Simulation summary

At the r²SCAN level, RhCu2In [I-4m2] shows a DOS within ~0.2 eV of E_F of 0.324 states/eV per atom and a mean magnitude of the group velocity on the Fermi surface of 7.887 10⁵ m/s.

According to r²SCAN, the (110) facet of Mg5La2Y [I4/mmm] (5.2 Å slab) has a DOS within ~0.2 eV of E_F of 0.762 states/eV per atom.

According to r²SCAN, GaAl3N3Sb [P3m1] has a DOS within ~0.2 eV of E_F of 0.129 states/eV per atom.

According to GGA-PBEsol, the (100) surface of VPd5 [Cmmm] (7.7 Å film) has a DOS within ~0.2 eV of E_F of 1.025 states/eV per atom, a spin polarization near E_F of 30.30 % and a maximum atom-resolved spin moment of 0.666 μB.